Compound; Case; Functional; Remark; Result
orthorhombic (Pca2_1) Hf0.5Zr0.5O2(001) ferroelectric capacitor with Ta-terminated TaN(111) electrodes at zero bias; 8 cation planes thick, ordered alloy, rock-salt TaN strained to fit the film, abrupt single-domain model, polarization counted from cubic fluorite, with 1 O removed for each outermost cation at its top interface; LDA on r²SCAN+rVV10 geometries; "not checked against measurements; an electrode reconstructed"; "difference between the polarities in the two interfaces' mean electron barrier (polarized up minus down) -0.82 eV; energy difference between the polarities (polarized up minus down) 0.13 J/m²"
orthorhombic (Pca2_1) HfO2(001) ferroelectric capacitor with Ti-terminated TiN(111) electrodes at zero bias; 8 cation planes thick, rock-salt TiN strained to fit the film, abrupt single-domain model, polarization counted from cubic fluorite, with 1/2 F added for each outermost cation at its top interface; LDA on r²SCAN+rVV10 geometries; not checked against measurements; "difference between the polarities in the two interfaces' mean electron barrier (polarized up minus down) -0.33 eV; energy difference between the polarities (polarized up minus down) -0.23 J/m²"
orthorhombic (Pca2_1) Hf0.5Zr0.5O2(001) ferroelectric capacitor with W(110) electrodes at zero bias; 8-cation-layer ordered-alloy film, bcc-W electrodes strained to the film lattice, monodomain, sharp interfaces, P relative to cubic fluorite, top interface with 1/2 extra F per terminal cation; r²SCAN+rVV10; not checked against measurements; difference between the polarities in the two interfaces' mean electron barrier (polarized up minus down) 0.18 eV
orthorhombic (Pca2_1) Hf0.5Zr0.5O2(001) ferroelectric capacitor with Mo(110) electrodes at zero bias; 8 cation planes thick, ordered alloy, bcc Mo strained to fit the film, abrupt single-domain model, polarization counted from cubic fluorite, with Hf in place of all the outermost cations at its top interface; PBEsol on r²SCAN+rVV10 geometries; not checked against measurements; "difference between the polarities in the two interfaces' mean electron barrier (polarized up minus down) -0.04 eV; energy difference between the polarities (polarized up minus down) 0.00 J/m²"
a shorted capacitor of wurtzite Al0.67Sc0.33N (0001) between Pt(111) electrodes; 8 cation planes thick, ordered alloy with zigzag chains of the rarer cation, fcc Pt strained to fit the film, abrupt single-domain model, with Sc in place of all the outermost cations at its top interface; RPBE on r²SCAN+rVV10 geometries; not checked against measurements; "difference between the polarities in the two interfaces' mean electron barrier (polarized up minus down) 0.29 eV; energy difference between the polarities (polarized up minus down) -0.81 J/m²"
short-circuited TiN(111)/Al0.67Sc0.33N(0001)/TiN(111) capacitor with a wurtzite film and Ti-terminated electrodes; 8 cation planes thick, ordered alloy with zigzag chains of the rarer cation, rock-salt TiN strained to fit the film, single domain, with In in place of all the outermost cations at its top interface; PBEsol on r²SCAN+rVV10 geometries; "not checked against measurements; the electrode is strained by up to 5.6%; an interface reacted"; "difference between the polarities in the two interfaces' mean electron barrier (polarized up minus down) -0.87 eV; energy difference between the polarities (polarized up minus down) -2.10 J/m²"
(0001)-oriented wurtzite Al0.67Sc0.33N sandwiched between bottom Mo(110) and top W(110) in short circuit; 8 cation planes thick, ordered alloy with zigzag chains of the rarer cation, bcc Mo and bcc W strained to fit the film, abrupt single-domain model; r²SCAN+rVV10; not checked against measurements; "difference between the polarities in the two interfaces' mean electron barrier (polarized up minus down) 0.11 eV; energy difference between the polarities (polarized up minus down) -0.21 J/m²; voltage on the top electrode that makes both polarities equally stable (to first order) 0.10 V"
shorted capacitor of polar (Pca21) Hf0.5Zr0.5O2 (001) on Ti-ended TiN(111) and under RuAl(110); 8 cation planes thick, ordered alloy, rock-salt TiN and CsCl-type RuAl strained to fit the film, abrupt single-domain model, polarization counted from cubic fluorite; LDA on r²SCAN+rVV10 geometries; not checked against measurements; "difference between the polarities in the two interfaces' mean electron barrier (polarized up minus down) 0.42 eV; energy difference between the polarities (polarized up minus down) -0.63 J/m²"